First-principles data

DFT-LDA run on Al₃Fe₂Pt (No. 123), ε_[100] = -1%, uniaxial finished: net spin moment = 0.08 Bohr magnetons per atom
GGA-PBEsol run on BIn₃N₈Y₄ (No. 156), at a pressure of 5 GPa (remark: doubtful: the gap is so narrow that the bands may be inverted) finished: hole conductivity effective mass (directional harmonic mean) = 4.362 m_0
HSE06 hybrid DFT run on KTlCdSiS4 (I222) finished: calculated density = 4.265 g/cc, average nearest-neighbour interatomic distance = 2.474 angstrom, unit-cell edge length a = 6.560 angstrom, lattice parameter b = 7.793 angstrom, lattice parameter c = 7.801 angstrom, ⟨dNN⟩ (Si site, 4-fold coordination) = 2.146 angstrom
r2SCAN meta-GGA run on Co₅Pd₃ (No. 160), at a pressure of 10 GPa finished: (V − V0)/V0 = -4.645 %
HSE06 hybrid DFT run on Bi₃Cd₂MnS₆ (No. 12) (remark: not the ground state) finished: net spin moment = 0.25 Bohr magnetons per atom
PET-OMat-S (machine-learned potential) run on CoFe₃Si₄ (No. 146) finished: c44 = 120.0 GPa, Poisson's ratio (Voigt–Reuss–Hill average) = 0.250, polycrystalline longitudinal sound velocity = 7.718 km s⁻¹, S-wave velocity of the polycrystalline material = 4.456 km s⁻¹, ΘD (elastic) = 662.7 K
HSE06 hybrid DFT run on Hf2TiSiC4 (P3m1), P3m1 order with 30% unlike pairs finished: calculated density = 7.309 g/cc, average nearest-neighbour interatomic distance = 2.011 angstrom, unit-cell edge length a = 3.403 angstrom, lattice parameter c = 21.79 angstrom
r2SCAN meta-GGA run on Bi₂O₉PbTa₂ (No. 139) finished: calculated VBM–CBM gap = 2.23 eV
r2SCAN meta-GGA run on Nb3SnTe6 (P6322) finished: E_f = -0.47 eV per atom
rev-vdW-DF2 run on S₃Se₃TiZr₂ (No. 146), ε_[112̄0] = +1%, uniaxial finished: cell volume per atom = 22.8 Å³/atom
HSE06 hybrid DFT run on Al₄NP₂Sb (No. 6), ordering with Pm symmetry, 46% of pairs unlike finished: calculated VBM–CBM gap = 0.00 eV
optPBE-vdW run on Cs4Pd2Te3Se (Cmc21), Cm order with 50% unlike pairs finished: calculated VBM–CBM gap = 1.05 eV
SG4 run on C₂₂H₁₂Te₄ (No. 2) (remark: doubtful) finished: CBM effective mass = 2.73 m_0
optB88-vdW run on bismuth telluride (Bi₂Te₃) (No. 11) finished: CBM effective mass = 0.12 m_0 [observed: Bi2Te3 (tetradymite, R-3m): electron mass = 0.58 m_e (density-of-states)]
HSE06 hybrid DFT run on Sr2Au3Ag4 (Fmmm), +0.75% uniaxial strain along [001] finished: DOS within ~0.2 eV of EF = 0.299 states/eV per atom, strain energy per atom = 0.341 meV per atom, uniaxial tensile stress (negative in compression) = 0.533 GPa
MS-PBEl run on SnS (P-6m2) finished: DOS within ~0.2 eV of EF = 0.212 states/eV per atom, average Fermi velocity = 6.828 10⁵ m/s